First-principles data

| Formula | Space group | Case | Functional | Te–Al distance to the 4 nearest Al neighbors [angstrom] | Te–Al stretching force constant for the 4 nearest Al neighbors [eV/Å²] |
|---|---|---|---|---|---|
| AlSb (aluminum antimonide) | F-43m | tellurium-for-antimony substitution (Te_{Sb}), charge +1 | PBEsol | 2.76 | 2.9 |